Computed values

We ran ωB97M-V//r²SCAN+rVV10 on the reaction [C5H9O2]* + Mo(CO)6 → [C5H9O2]Mo(CO)5* + CO at a full inhibitor layer of pivalic acid (bound by tBuCOOH + OH* → C5H9O2* + H2O; 2.8 per nm²), less one molecule per cell, on amorphous SiO2 with 4.1 OH per nm² (1.45 nm² cell) (remark: not checked against measurements; one patch of a glass that a learned potential made; the separated products may be too high; the slab has a lower form) and found that its energy of the separated products relative to the separated reactants is 0.24 eV.
We ran RPBE//rev-vdW-DF2 on the dissociation of adsorbed CH3CC into adsorbed CH2CC and H on Co(0001) (remark: not checked against measurements) and found that its surface reaction energy ΔE, each adsorbate in its own cell is 0.45 eV.
We ran RPBE//r²SCAN+rVV10 on the reaction HfCp2Cl2 → C10H9Cl2Hf* + H* (by C-H scission; HfCp2Cl2 = dichlorobis(cyclopentadienyl)hafnium) on clean platinum (111) surface (supercell area of 1.07 nm²) (remark: not checked against measurements; its electronic state is in doubt) and found that its reaction energy to the adsorbed products relative to the separated reactants (annealed surface) is 1.17 eV.
When the reaction PH3(g) → PH2* + H* (dissociative adsorption; PH2 goes to the Si atom and H to the As atom) at the two atoms of one dimer (bare Si and bare As) on clean Si(001)-2x1 (surface supercell of 2.36 nm²) is calculated with rev-vdW-DF2//r²SCAN+rVV10 (remark: not checked against measurements), the overall reaction energy, from the separated reactants to the product is -1.00 eV.